Calculated properties

HSE predicts that In5Al7O18 (space group P2221) has a modulus of elasticity (HSE06) of 272 GPa, an elastic shear modulus μ at the HSE06 level of 106 GPa and an incompressibility of 213 GPa.
HSE predicts that zinc vanadium oxide (ZnV3O4) (space group Pm-3m) has a modulus of elasticity (HSE06) of 228 GPa, an elastic shear modulus μ at the HSE06 level of 88 GPa and an incompressibility of 186 GPa.
HSE gives aluminum tungsten oxide (Al6WO12) (space group R-3) a modulus of elasticity (HSE06) of 417 GPa, an elastic shear modulus μ at the HSE06 level of 169 GPa and an incompressibility of 260 GPa.
HSE predicts that N6O2W5 (space group P6_3/mmc) has a modulus of elasticity (HSE06) of 444 GPa, an elastic shear modulus μ at the HSE06 level of 182 GPa, a bulk modulus K at the HSE06 level of 262 GPa and an acoustic impedance of 78.5 MRayl.